Relaxed structures from a DFT study of an adlayer of N(CH3)2 on Al/Ru-terminated RuAl(110)

They can include metastable forms and reference structures, such as a clean host or a free molecule. Learned potentials proposed many of the starting structures, and made any amorphous part.

A slab (Al32C6H18N3Ru32), relaxed in rev-vdW-DF2 with the first 32 atoms held:
91
Lattice="10.3674 0 0 -3.4558 9.7744 0 0 0 25" pbc="T T F"
Ru 0.864 1.222 6
Al 3.456 1.222 6
Ru 6.048 1.222 6
Al 8.639 1.222 6
Al 0 3.665 6
Ru 2.592 3.665 6
Al 5.184 3.665 6
Ru 7.776 3.665 6
Ru -0.864 6.109 6
Al 1.728 6.109 6
Ru 4.32 6.109 6
Al 6.912 6.109 6
Al -1.728 8.553 6
Ru 0.864 8.553 6
Al 3.456 8.553 6
Ru 6.048 8.553 6
Al 0 0 8.116
Ru 2.592 0 8.116
Al 5.184 0 8.116
Ru 7.776 0 8.116
Ru -0.864 2.444 8.116
Al 1.728 2.444 8.116
Ru 4.32 2.444 8.116
Al 6.912 2.444 8.116
Al -1.728 4.887 8.116
Ru 0.864 4.887 8.116
Al 3.456 4.887 8.116
Ru 6.048 4.887 8.116
Ru -2.592 7.331 8.116
Al 0 7.331 8.116
Ru 2.592 7.331 8.116
Al 5.184 7.331 8.116
Ru 0.843 1.212 10.248
Al 3.438 1.199 10.201
Al 8.635 1.233 10.235
Ru 6.053 1.262 10.22
Al -0.01 3.672 10.181
Ru 2.614 3.662 10.188
Al 5.188 3.707 10.22
Ru -0.867 6.139 10.221
Al 1.708 6.089 10.21
Ru 4.298 6.126 10.216
Al 6.88 6.088 10.208
Ru 0.855 8.529 10.245
Al -1.722 8.577 10.216
Al 3.454 8.579 10.17
Ru 6.067 8.561 10.238
Ru 7.766 3.65 10.255
Al 5.186 0.048 12.257
Al 1.786 2.389 12.251
Ru 4.273 2.467 12.253
Ru 0.839 4.802 12.283
Al -1.725 4.9 12.263
Al 3.402 4.9 12.322
Ru 2.661 7.329 12.251
Al 5.222 7.297 12.334
Ru 7.741 7.342 12.253
Ru 4.251 9.763 12.274
Ru -0.823 2.426 12.378
Ru 5.986 4.83 12.402
Ru -0.85 9.648 12.393
Al -3.438 9.761 12.434
Al 6.956 2.442 12.475
Al 0.104 7.218 12.468
N 9.962 1.037 14.074
N 6.454 3.475 14.108
N -0.364 8.28 14.07
H 4.581 2.344 14.188
H -2.271 7.197 14.168
H 4.617 9.695 14.187
H 1.538 1.721 14.621
H 1.585 8.956 14.591
H 8.358 4.234 14.677
C 8.802 0.526 14.809
C 5.277 2.974 14.822
C -1.527 7.771 14.802
C 0.546 1.553 15.072
C 7.363 4.046 15.111
C 0.613 8.743 15.067
H 8.223 1.328 15.3
H 4.676 3.785 15.269
H -2.086 8.57 15.317
H 0.2 2.509 15.507
H 6.972 4.999 15.514
H 5.582 2.269 15.625
H -1.211 7.017 15.552
H 5.669 9.573 15.582
H 0.267 9.662 15.577
H 0.785 7.961 15.831
H 0.673 0.824 15.898
H 7.494 3.344 15.961

A slab (Al32C8H24N4Ru32), relaxed in rev-vdW-DF2 with the first 32 atoms held:
100
Lattice="10.3674 0 0 -3.4558 9.7744 0 0 0 25" pbc="T T F"
Ru 0.864 1.222 6
Al 3.456 1.222 6
Ru 6.048 1.222 6
Al 8.639 1.222 6
Al 0 3.665 6
Ru 2.592 3.665 6
Al 5.184 3.665 6
Ru 7.776 3.665 6
Ru -0.864 6.109 6
Al 1.728 6.109 6
Ru 4.32 6.109 6
Al 6.912 6.109 6
Al -1.728 8.553 6
Ru 0.864 8.553 6
Al 3.456 8.553 6
Ru 6.048 8.553 6
Al 0 0 8.116
Ru 2.592 0 8.116
Al 5.184 0 8.116
Ru 7.776 0 8.116
Ru -0.864 2.444 8.116
Al 1.728 2.444 8.116
Ru 4.32 2.444 8.116
Al 6.912 2.444 8.116
Al -1.728 4.887 8.116
Ru 0.864 4.887 8.116
Al 3.456 4.887 8.116
Ru 6.048 4.887 8.116
Ru -2.592 7.331 8.116
Al 0 7.331 8.116
Ru 2.592 7.331 8.116
Al 5.184 7.331 8.116
Ru 0.844 1.203 10.214
Al 3.432 1.248 10.188
Al 8.607 1.235 10.188
Al 0.004 3.686 10.215
Al 5.166 3.655 10.215
Ru 7.787 3.69 10.214
Al 1.695 6.122 10.188
Ru 4.3 6.09 10.214
Al 6.888 6.135 10.188
Al -1.746 8.542 10.215
Ru 0.875 8.578 10.214
Al 3.46 8.573 10.215
Ru 6.018 1.208 10.258
Ru 2.595 3.698 10.258
Ru -0.894 6.095 10.258
Ru 6.051 8.585 10.258
Al 1.665 2.432 12.232
Al 6.902 2.506 12.232
Al 5.121 7.319 12.232
Al -0.01 7.393 12.232
Ru 2.589 0.035 12.254
Ru 9.47 2.435 12.254
Ru 6.045 4.922 12.254
Ru 2.558 7.322 12.254
Ru 7.92 0.091 12.379
Ru 4.282 2.277 12.379
Ru 1.008 4.978 12.379
Ru 7.738 7.164 12.379
Al -1.563 4.815 12.469
Al 3.578 4.756 12.469
Al -3.333 9.643 12.469
Al 1.892 9.703 12.469
N 9.319 0.033 14.077
N 4.803 0.977 14.077
N 2.408 4.921 14.077
N 8.258 5.864 14.076
H -0.572 2.182 14.154
H 6.389 4.701 14.155
H 2.883 7.071 14.154
H -0.521 9.586 14.154
H 6.66 1.849 14.614
H 2.205 2.88 14.614
H -0.252 6.735 14.614
H 5.661 7.766 14.614
C 3.69 0.358 14.801
C 9.531 1.288 14.801
C 7.146 5.246 14.801
C 2.62 6.176 14.801
C 5.725 1.509 15.086
C 2.213 3.874 15.086
C -1.186 6.395 15.086
C 5.669 8.76 15.086
H 3.124 1.092 15.404
H 8.651 1.578 15.403
H 6.581 5.979 15.405
H 1.74 6.465 15.404
H 0.037 1.203 15.482
H 7.517 4.449 15.48
H 3.494 6.091 15.481
H 0.606 9.337 15.481
H 5.28 2.367 15.627
H 1.256 4.008 15.627
H -1.631 7.253 15.628
H 4.712 8.894 15.627
H 5.985 0.726 15.829
H 3.038 3.89 15.829
H -0.925 5.612 15.828
H 6.494 8.776 15.829

A slab (Al32C8H24N4Ru32), relaxed in rev-vdW-DF2 with the first 32 atoms held:
100
Lattice="10.3674 0 0 -3.4558 9.7744 0 0 0 25" pbc="T T F"
Ru 0.864 1.222 6
Al 3.456 1.222 6
Ru 6.048 1.222 6
Al 8.639 1.222 6
Al 0 3.665 6
Ru 2.592 3.665 6
Al 5.184 3.665 6
Ru 7.776 3.665 6
Ru -0.864 6.109 6
Al 1.728 6.109 6
Ru 4.32 6.109 6
Al 6.912 6.109 6
Al -1.728 8.553 6
Ru 0.864 8.553 6
Al 3.456 8.553 6
Ru 6.048 8.553 6
Al 0 0 8.116
Ru 2.592 0 8.116
Al 5.184 0 8.116
Ru 7.776 0 8.116
Ru -0.864 2.444 8.116
Al 1.728 2.444 8.116
Ru 4.32 2.444 8.116
Al 6.912 2.444 8.116
Al -1.728 4.887 8.116
Ru 0.864 4.887 8.116
Al 3.456 4.887 8.116
Ru 6.048 4.887 8.116
Ru -2.592 7.331 8.116
Al 0 7.331 8.116
Ru 2.592 7.331 8.116
Al 5.184 7.331 8.116
Al 3.436 1.222 10.19
Ru 6.059 1.247 10.212
Al 8.63 1.239 10.222
Al -0.021 3.665 10.19
Ru 2.604 3.69 10.212
Al 5.174 3.682 10.223
Ru -0.852 6.134 10.212
Al 1.719 6.126 10.222
Al 6.891 6.109 10.19
Al -1.737 8.569 10.223
Al 3.435 8.552 10.19
Ru 6.059 8.577 10.212
Ru 0.843 1.213 10.251
Ru 7.754 3.657 10.25
Ru 4.298 6.101 10.251
Ru 0.842 8.544 10.25
Al 1.76 2.442 12.247
Al -1.696 4.885 12.247
Al 5.216 7.329 12.247
Al 1.76 9.772 12.247
Ru 4.269 2.431 12.266
Ru 0.813 4.875 12.263
Ru 7.724 7.318 12.266
Ru 4.269 9.762 12.263
Al 6.94 2.406 12.431
Ru 9.514 2.367 12.373
Al 3.483 4.849 12.433
Ru 6.058 4.81 12.373
Al 0.028 7.293 12.431
Ru 2.603 7.254 12.373
Al -3.429 9.736 12.433
Ru -0.854 9.697 12.373
N 9.966 1.015 14.08
N 6.508 3.456 14.079
N 3.055 5.902 14.08
N -0.404 8.343 14.08
H 4.67 2.259 14.162
H 1.195 4.74 14.171
H -2.241 7.146 14.162
H 4.649 9.628 14.171
H 1.513 1.761 14.635
H 8.418 4.205 14.642
H 4.969 6.648 14.634
H 1.507 9.091 14.642
C 8.806 0.486 14.802
C 5.345 2.92 14.792
C 1.895 5.372 14.802
C -1.566 7.807 14.792
C 0.523 1.565 15.081
C 7.426 4.007 15.084
C 3.979 6.452 15.081
C 0.515 8.894 15.084
H 4.717 3.705 15.248
H -2.194 8.591 15.248
H 8.201 1.275 15.28
H 1.29 6.161 15.28
H 3.588 0.067 15.511
H 0.143 2.513 15.509
H 7.043 4.955 15.51
H 3.599 7.399 15.51
H 5.672 2.223 15.593
H 2.223 4.657 15.587
H -1.239 7.11 15.593
H 5.678 9.545 15.587
H 0.668 0.849 15.916
H 7.567 3.292 15.921
H 4.124 5.736 15.916
H 0.657 8.179 15.92

A slab (Al32C8H24N4Ru32), relaxed in rev-vdW-DF2 with the first 32 atoms held:
100
Lattice="10.3674 0 0 -3.4558 9.7744 0 0 0 25" pbc="T T F"
Ru 0.864 1.222 6
Al 3.456 1.222 6
Ru 6.048 1.222 6
Al 8.639 1.222 6
Al 0 3.665 6
Ru 2.592 3.665 6
Al 5.184 3.665 6
Ru 7.776 3.665 6
Ru -0.864 6.109 6
Al 1.728 6.109 6
Ru 4.32 6.109 6
Al 6.912 6.109 6
Al -1.728 8.553 6
Ru 0.864 8.553 6
Al 3.456 8.553 6
Ru 6.048 8.553 6
Al 0 0 8.116
Ru 2.592 0 8.116
Al 5.184 0 8.116
Ru 7.776 0 8.116
Ru -0.864 2.444 8.116
Al 1.728 2.444 8.116
Ru 4.32 2.444 8.116
Al 6.912 2.444 8.116
Al -1.728 4.887 8.116
Ru 0.864 4.887 8.116
Al 3.456 4.887 8.116
Ru 6.048 4.887 8.116
Ru -2.592 7.331 8.116
Al 0 7.331 8.116
Ru 2.592 7.331 8.116
Al 5.184 7.331 8.116
Ru 0.898 1.232 10.243
Ru 6.049 1.186 10.243
Al 3.467 1.282 10.211
Al 8.655 1.282 10.181
Al -0.052 3.634 10.211
Al 5.133 3.631 10.181
Ru 2.536 3.674 10.239
Ru 7.749 3.716 10.239
Ru -0.862 6.073 10.243
Ru 4.354 6.12 10.243
Al 1.744 6.169 10.181
Al 6.923 6.169 10.211
Al -1.779 8.518 10.181
Al 3.403 8.522 10.211
Ru 0.837 8.603 10.24
Ru 5.992 8.561 10.239
Ru 7.842 -0.001 12.205
Ru 6.071 4.825 12.204
Ru 0.93 4.886 12.204
Ru -0.84 9.711 12.204
Al 6.984 2.425 12.274
Al 3.497 4.826 12.274
Al 0.073 7.312 12.274
Al -3.414 9.712 12.274
Ru 4.29 2.396 12.377
Ru -0.828 2.489 12.378
Ru 7.745 7.283 12.378
Ru 2.628 7.376 12.378
Al 5.266 0.026 12.519
Al 1.732 2.358 12.517
Al -1.646 4.912 12.518
Al 5.188 7.245 12.518
N 4.786 1.114 14.131
N 0.548 2.448 14.13
N 8.243 6 14.131
N 4.003 7.334 14.131
H 2.915 0.025 14.224
H 0.956 4.575 14.222
H 6.374 4.908 14.225
H 4.413 9.46 14.225
H 0.347 0.397 14.677
H 6.653 1.99 14.676
H 3.798 5.282 14.675
H -0.257 6.874 14.676
C 3.631 0.605 14.872
C 0.645 3.707 14.87
C 7.088 5.49 14.871
C 4.099 8.593 14.872
C 0.234 1.404 15.112
C 5.667 1.759 15.113
C 3.688 6.289 15.112
C -1.244 6.645 15.112
H 3.055 1.421 15.345
H -0.316 3.981 15.342
H 6.511 6.306 15.344
H 3.138 8.867 15.342
H 9.562 1.501 15.48
H 5.228 2.706 15.482
H 2.649 6.388 15.481
H -1.682 7.593 15.48
H 1.427 3.645 15.656
H 7.409 4.774 15.659
H 4.879 8.529 15.66
H 0.494 9.663 15.659
H 5.834 1.097 15.986
H 0.912 1.47 15.988
H -1.079 5.983 15.987
H 4.367 6.353 15.986

A slab (Al32C8H24N4Ru32), relaxed in rev-vdW-DF2 with the first 32 atoms held:
100
Lattice="10.3674 0 0 -3.4558 9.7744 0 0 0 25" pbc="T T F"
Ru 0.864 1.222 6
Al 3.456 1.222 6
Ru 6.048 1.222 6
Al 8.639 1.222 6
Al 0 3.665 6
Ru 2.592 3.665 6
Al 5.184 3.665 6
Ru 7.776 3.665 6
Ru -0.864 6.109 6
Al 1.728 6.109 6
Ru 4.32 6.109 6
Al 6.912 6.109 6
Al -1.728 8.553 6
Ru 0.864 8.553 6
Al 3.456 8.553 6
Ru 6.048 8.553 6
Al 0 0 8.116
Ru 2.592 0 8.116
Al 5.184 0 8.116
Ru 7.776 0 8.116
Ru -0.864 2.444 8.116
Al 1.728 2.444 8.116
Ru 4.32 2.444 8.116
Al 6.912 2.444 8.116
Al -1.728 4.887 8.116
Ru 0.864 4.887 8.116
Al 3.456 4.887 8.116
Ru 6.048 4.887 8.116
Ru -2.592 7.331 8.116
Al 0 7.331 8.116
Ru 2.592 7.331 8.116
Al 5.184 7.331 8.116
Ru 0.842 1.243 10.188
Al 3.445 1.188 10.222
Ru 6.042 1.234 10.181
Ru 2.59 3.657 10.206
Al 5.182 3.697 10.232
Ru 7.789 3.663 10.202
Ru -0.857 6.131 10.243
Al 1.718 6.087 10.231
Ru 4.319 6.112 10.219
Al 6.884 6.088 10.225
Al -1.701 8.58 10.216
Al 3.469 8.571 10.186
Ru 6.056 8.551 10.2
Al 8.634 1.217 10.262
Al -0.004 3.676 10.27
Ru 0.874 8.523 10.252
Al 0.049 0.018 12.204
Al 1.766 2.326 12.232
Al 6.88 2.478 12.19
Al 8.542 4.92 12.229
Ru 7.751 7.366 12.247
Al 5.225 0.046 12.269
Ru 4.304 2.442 12.278
Al 3.352 4.915 12.29
Ru 2.668 7.374 12.272
Al 5.21 7.354 12.319
Ru -0.865 9.692 12.406
Ru 7.822 0.09 12.462
Ru 0.768 4.71 12.488
Ru 5.96 4.836 12.515
Al 0.107 7.228 12.517
Ru 9.492 2.41 12.766
N -0.317 8.351 14.104
N 8.486 1.107 14.213
N 0.021 3.723 14.245
H -2.31 7.545 14.249
H 4.596 2.775 14.389
N 5.602 4.661 14.458
H 6.917 2.523 14.573
H 8.626 4.905 14.608
H 1.691 8.888 14.559
H 6.649 9.542 14.599
H 1.756 2.515 14.652
C -1.497 7.991 14.886
H 6.577 6.431 15.038
C 9.279 0.258 15.124
C 7.457 1.713 15.08
C 4.727 3.671 15.051
C -0.87 4.491 15.136
C 0.714 8.775 15.061
C 1.025 3.153 15.168
H 3.721 4.096 15.244
H 6.73 0.948 15.411
C 5.864 5.703 15.435
H -1.933 8.867 15.399
H 0.45 9.738 15.54
H -0.305 5.325 15.591
H 5.18 9.247 15.565
H 1.569 3.972 15.675
H 4.927 6.245 15.692
H -1.257 7.229 15.653
H 0.53 2.544 15.949
H 0.842 8.011 15.854
H 9.7 0.861 15.952
H 7.924 2.15 15.984
H 5.125 3.299 16.02
H -1.249 3.852 15.957
H 6.264 5.271 16.377

A slab (Al32C10H30N5Ru32), relaxed in rev-vdW-DF2 with the first 32 atoms held:
109
Lattice="10.3674 0 0 -3.4558 9.7744 0 0 0 25" pbc="T T F"
Ru 0.864 1.222 6
Al 3.456 1.222 6
Ru 6.048 1.222 6
Al 8.639 1.222 6
Al 0 3.665 6
Ru 2.592 3.665 6
Al 5.184 3.665 6
Ru 7.776 3.665 6
Ru -0.864 6.109 6
Al 1.728 6.109 6
Ru 4.32 6.109 6
Al 6.912 6.109 6
Al -1.728 8.553 6
Ru 0.864 8.553 6
Al 3.456 8.553 6
Ru 6.048 8.553 6
Al 0 0 8.116
Ru 2.592 0 8.116
Al 5.184 0 8.116
Ru 7.776 0 8.116
Ru -0.864 2.444 8.116
Al 1.728 2.444 8.116
Ru 4.32 2.444 8.116
Al 6.912 2.444 8.116
Al -1.728 4.887 8.116
Ru 0.864 4.887 8.116
Al 3.456 4.887 8.116
Ru 6.048 4.887 8.116
Ru -2.592 7.331 8.116
Al 0 7.331 8.116
Ru 2.592 7.331 8.116
Al 5.184 7.331 8.116
Ru 0.843 1.224 10.209
Al 3.435 1.202 10.238
Ru 6.046 1.231 10.199
Ru 7.781 3.649 10.209
Al -0.009 3.658 10.243
Ru 2.588 3.666 10.209
Al 5.184 3.707 10.237
Ru -0.866 6.108 10.209
Al 1.722 6.106 10.227
Ru 4.311 6.126 10.212
Al 6.895 6.086 10.239
Al -1.693 8.569 10.238
Ru 0.878 8.552 10.211
Al 3.474 8.582 10.233
Ru 6.053 8.557 10.199
Al 8.632 1.215 10.271
Al 5.101 0.102 12.222
Al 1.769 2.344 12.225
Al 6.888 2.433 12.214
Al 8.524 4.898 12.225
Al 5.302 7.293 12.223
Al 6.902 9.754 12.214
Ru 4.302 2.501 12.295
Al 3.327 4.987 12.282
Al 0.13 7.249 12.283
Ru -2.538 7.337 12.296
Ru 0.742 4.724 12.418
Ru 2.716 7.514 12.384
Ru 5.971 4.817 12.54
Ru -0.912 9.684 12.539
Ru 7.79 0.025 12.788
Ru 9.469 2.41 12.79
N 0.083 3.798 14.209
N 3.33 8.388 14.21
N 8.63 1.221 14.346
H 4.542 2.77 14.306
H -2.376 7.666 14.313
N 5.715 4.549 14.501
N -1.081 9.359 14.502
H 1.819 2.605 14.586
H -1.627 5.03 14.587
H 5.046 7.173 14.584
H 1.645 9.647 14.588
H 0.086 0.164 14.686
H 6.977 2.528 14.679
C 4.763 3.603 15.036
C -1.664 8.153 15.042
C 1.144 3.301 15.098
C -0.737 4.638 15.096
C 4.122 7.503 15.073
C 2.235 8.857 15.07
C 9.578 0.529 15.236
H 3.4 1.273 15.225
C 7.657 1.875 15.237
H 6.965 6.074 15.234
H 3.8 4.09 15.283
H 3.533 6.602 15.333
H -0.891 7.402 15.296
H 1.555 8.018 15.309
H 1.74 4.155 15.471
H -0.133 5.492 15.455
C 2.84 0.41 15.6
C 6.335 5.259 15.603
H 5.636 9.456 15.746
H 7.067 1.126 15.79
H 9.934 1.219 16.023
H 8.182 2.492 15.988
H 0.716 2.787 15.979
H 5.136 3.105 15.958
H -1.067 4.07 15.987
H 4.393 8.007 16.024
H -2.259 8.348 15.962
H 2.622 9.254 16.031
H 1.989 0.772 16.214
H 6.955 4.574 16.218
H 5.574 5.682 16.292
H 0.037 9.612 16.291

A slab (Al32C10H30N5Ru32), relaxed in rev-vdW-DF2 with the first 32 atoms held:
109
Lattice="10.3674 0 0 -3.4558 9.7744 0 0 0 25" pbc="T T F"
Ru 0.864 1.222 6
Al 3.456 1.222 6
Ru 6.048 1.222 6
Al 8.639 1.222 6
Al 0 3.665 6
Ru 2.592 3.665 6
Al 5.184 3.665 6
Ru 7.776 3.665 6
Ru -0.864 6.109 6
Al 1.728 6.109 6
Ru 4.32 6.109 6
Al 6.912 6.109 6
Al -1.728 8.553 6
Ru 0.864 8.553 6
Al 3.456 8.553 6
Ru 6.048 8.553 6
Al 0 0 8.116
Ru 2.592 0 8.116
Al 5.184 0 8.116
Ru 7.776 0 8.116
Ru -0.864 2.444 8.116
Al 1.728 2.444 8.116
Ru 4.32 2.444 8.116
Al 6.912 2.444 8.116
Al -1.728 4.887 8.116
Ru 0.864 4.887 8.116
Al 3.456 4.887 8.116
Ru 6.048 4.887 8.116
Ru -2.592 7.331 8.116
Al 0 7.331 8.116
Ru 2.592 7.331 8.116
Al 5.184 7.331 8.116
Ru 0.845 1.224 10.209
Al 3.437 1.202 10.239
Ru 6.048 1.231 10.199
Ru 7.783 3.649 10.209
Al -0.006 3.658 10.242
Ru 2.59 3.666 10.21
Al 5.186 3.707 10.238
Ru -0.864 6.109 10.209
Al 1.725 6.107 10.227
Ru 4.313 6.126 10.212
Al 6.897 6.086 10.238
Al -1.691 8.57 10.237
Ru 0.88 8.552 10.211
Al 3.476 8.582 10.233
Ru 6.055 8.557 10.199
Al 8.634 1.215 10.271
Al 5.104 0.103 12.221
Al 1.772 2.344 12.226
Al 6.892 2.433 12.214
Al 8.528 4.897 12.224
Al 5.304 7.293 12.222
Al 6.906 9.753 12.214
Ru 4.305 2.501 12.296
Al 3.332 4.987 12.283
Al 0.133 7.25 12.283
Ru -2.535 7.337 12.295
Ru 0.747 4.726 12.415
Ru 2.72 7.516 12.386
Ru 5.975 4.818 12.539
Ru -0.908 9.684 12.541
Ru 7.795 0.029 12.788
Ru 9.478 2.411 12.79
N 0.087 3.806 14.209
N 3.336 8.395 14.209
N 8.641 1.222 14.346
H 4.558 2.769 14.309
H -2.333 7.649 14.32
N 5.722 4.553 14.501
N -1.07 9.364 14.504
H 1.822 2.613 14.591
H -1.62 5.042 14.582
H 5.065 7.199 14.587
H 1.641 9.64 14.582
H 0.074 0.124 14.678
H 7.009 2.555 14.684
C 4.779 3.601 15.04
C 1.152 3.318 15.098
C -0.733 4.649 15.092
C 4.134 7.515 15.073
C -1.642 8.156 15.052
C 2.241 8.862 15.07
C 9.588 0.528 15.235
H 3.403 1.286 15.219
C 7.675 1.885 15.238
H 6.965 6.087 15.226
H 3.814 4.08 15.294
H 3.554 6.607 15.327
H -0.859 7.422 15.325
H 1.57 8.018 15.321
H 1.752 4.175 15.458
H -0.128 5.502 15.45
C 2.849 0.422 15.599
C 6.341 5.27 15.601
H 7.07 1.141 15.782
H 5.633 9.482 15.776
H -0.389 1.227 15.996
H 8.209 2.485 15.997
H 0.727 2.816 15.989
H 5.16 3.103 15.958
H -1.067 4.083 15.984
H 4.395 8.019 16.027
H -2.25 8.353 15.963
H 2.629 9.273 16.025
H 1.996 0.782 16.211
H 6.966 4.589 16.215
H 5.58 5.691 16.289
H 0.048 9.63 16.291

A slab (Al32C10H30N5Ru32), relaxed in rev-vdW-DF2 with the first 32 atoms held:
109
Lattice="10.3674 0 0 -3.4558 9.7744 0 0 0 25" pbc="T T F"
Ru 0.864 1.222 6
Al 3.456 1.222 6
Ru 6.048 1.222 6
Al 8.639 1.222 6
Al 0 3.665 6
Ru 2.592 3.665 6
Al 5.184 3.665 6
Ru 7.776 3.665 6
Ru -0.864 6.109 6
Al 1.728 6.109 6
Ru 4.32 6.109 6
Al 6.912 6.109 6
Al -1.728 8.553 6
Ru 0.864 8.553 6
Al 3.456 8.553 6
Ru 6.048 8.553 6
Al 0 0 8.116
Ru 2.592 0 8.116
Al 5.184 0 8.116
Ru 7.776 0 8.116
Ru -0.864 2.444 8.116
Al 1.728 2.444 8.116
Ru 4.32 2.444 8.116
Al 6.912 2.444 8.116
Al -1.728 4.887 8.116
Ru 0.864 4.887 8.116
Al 3.456 4.887 8.116
Ru 6.048 4.887 8.116
Ru -2.592 7.331 8.116
Al 0 7.331 8.116
Ru 2.592 7.331 8.116
Al 5.184 7.331 8.116
Ru 0.854 1.239 10.175
Al 3.461 1.2 10.207
Ru 6.059 1.219 10.178
Ru 2.572 3.662 10.183
Al 5.172 3.686 10.229
Ru 7.777 3.673 10.191
Ru -0.841 6.121 10.239
Ru 4.311 6.116 10.237
Al 6.888 6.104 10.235
Al -1.718 8.554 10.214
Ru 6.047 8.562 10.192
Al 8.645 1.234 10.251
Al -0.018 3.663 10.253
Al 1.735 6.111 10.286
Ru 0.879 8.52 10.271
Al 3.463 8.551 10.255
Al 0.056 0.023 12.182
Al 1.79 2.324 12.207
Al 6.889 2.484 12.175
Al 3.346 4.863 12.239
Al 8.523 4.933 12.215
Al 5.271 0.021 12.26
Ru 4.324 2.415 12.282
Al 5.215 7.367 12.283
Ru 7.729 7.38 12.296
Ru 0.748 4.691 12.437
Ru -0.882 9.672 12.361
Ru 7.903 0.17 12.465
Ru 5.946 4.817 12.505
Al 0.115 7.241 12.483
Ru 2.677 7.341 12.5
Ru -0.856 2.459 12.742
H -2.132 6.978 14.077
N -0.454 8.38 14.067
N 8.601 1.196 14.244
H 4.691 2.605 14.293
N 0.064 3.693 14.255
N 5.603 4.55 14.44
N 2.751 7.274 14.47
H 1.756 2.417 14.625
H 7.04 2.606 14.59
H 8.64 4.801 14.632
H 0.164 0.415 14.662
H 1.578 5.569 14.685
C -1.627 7.794 14.704
H 3.874 9 14.717
H 1.251 9.464 14.72
C 4.774 3.492 14.987
H -2.368 8.533 15.041
C 9.537 0.463 15.125
C 7.558 1.788 15.107
H 6.54 6.304 15.122
C 0.274 9.133 15.094
C 1.052 3.072 15.161
H 3.752 3.844 15.205
C -0.836 4.433 15.157
C 2.139 6.271 15.31
C 3.501 8.169 15.321
H 5.746 9.21 15.328
H 3.161 0.26 15.399
H 6.81 1.042 15.421
C 6.063 5.404 15.522
H -0.311 5.293 15.608
H -1.327 7.194 15.59
H 1.635 3.844 15.69
H 4.358 7.643 15.788
H 0.547 2.473 15.938
H 5.196 3.085 15.932
H 2.91 5.726 15.895
H 8.003 2.211 16.027
H -1.178 3.791 15.989
H 0.432 8.513 16
H 9.64 0.974 16.1
H 1.462 6.737 16.057
H 6.783 4.865 16.175
H 5.22 5.712 16.173
H 2.876 8.551 16.156

A slab (Al32C10H30N5Ru32), relaxed in rev-vdW-DF2 with the first 32 atoms held:
109
Lattice="10.3674 0 0 -3.4558 9.7744 0 0 0 25" pbc="T T F"
Ru 0.864 1.222 6
Al 3.456 1.222 6
Ru 6.048 1.222 6
Al 8.639 1.222 6
Al 0 3.665 6
Ru 2.592 3.665 6
Al 5.184 3.665 6
Ru 7.776 3.665 6
Ru -0.864 6.109 6
Al 1.728 6.109 6
Ru 4.32 6.109 6
Al 6.912 6.109 6
Al -1.728 8.553 6
Ru 0.864 8.553 6
Al 3.456 8.553 6
Ru 6.048 8.553 6
Al 0 0 8.116
Ru 2.592 0 8.116
Al 5.184 0 8.116
Ru 7.776 0 8.116
Ru -0.864 2.444 8.116
Al 1.728 2.444 8.116
Ru 4.32 2.444 8.116
Al 6.912 2.444 8.116
Al -1.728 4.887 8.116
Ru 0.864 4.887 8.116
Al 3.456 4.887 8.116
Ru 6.048 4.887 8.116
Ru -2.592 7.331 8.116
Al 0 7.331 8.116
Ru 2.592 7.331 8.116
Al 5.184 7.331 8.116
Ru 0.867 1.227 10.189
Al 3.464 1.195 10.238
Ru 6.056 1.224 10.191
Ru 2.578 3.662 10.189
Al 5.177 3.698 10.233
Ru 7.78 3.67 10.189
Ru -0.862 6.094 10.189
Ru 4.307 6.125 10.24
Al 6.884 6.108 10.238
Ru 0.884 8.546 10.24
Al -1.695 8.557 10.233
Ru 6.048 8.561 10.191
Al 8.648 1.234 10.251
Al -0.01 3.651 10.259
Al 1.732 6.115 10.27
Al 3.457 8.554 10.277
Al 1.794 2.348 12.213
Al 6.881 2.502 12.18
Al 3.34 4.892 12.247
Al 8.528 4.917 12.213
Al 0.043 7.223 12.247
Al -3.389 9.765 12.18
Al 5.236 0.03 12.29
Ru 4.331 2.455 12.297
Ru -2.584 7.345 12.297
Al 5.195 7.389 12.29
Ru 0.735 4.704 12.449
Ru 7.905 0.182 12.458
Ru 5.965 4.863 12.506
Ru 2.607 7.352 12.523
Ru -0.859 9.688 12.506
Ru -0.859 2.45 12.746
N 8.613 1.183 14.248
H 4.7 2.774 14.325
N 0.032 3.708 14.253
H -2.406 7.799 14.325
N 5.649 4.673 14.448
N -0.93 9.326 14.448
N 2.612 7.357 14.492
H 0.147 0.291 14.633
H 1.708 2.416 14.616
H 7.139 2.677 14.633
H 8.624 4.857 14.618
H 1.418 5.671 14.733
H 3.804 9.041 14.703
C 4.807 3.648 15.024
C -1.616 8.19 15.024
C 9.535 0.416 15.115
H 3.817 1.087 15.063
C 7.583 1.796 15.115
H 6.669 6.401 15.064
C 1.026 3.09 15.154
H 3.792 4.026 15.249
C -0.882 4.438 15.155
H -0.923 7.358 15.248
C 1.94 6.408 15.349
C 3.29 8.314 15.335
H 6.774 1.09 15.358
H 5.684 9.193 15.358
C 3.244 0.26 15.492
C 6.081 5.585 15.493
H 1.631 3.863 15.658
H -0.354 5.265 15.66
H 0.525 2.508 15.947
H -1.264 3.771 15.947
H 5.233 3.243 15.968
H 2.669 5.897 16.016
H 5.21 6.018 16.027
H 1.217 6.925 16.017
H 4.023 7.808 15.999
H -2.139 8.457 15.968
H 2.571 8.836 16.001
H 0.488 9.356 16.022
H 9.702 0.944 16.072
H 8.025 2.129 16.073
H 2.542 0.656 16.257
H 6.69 5.053 16.256
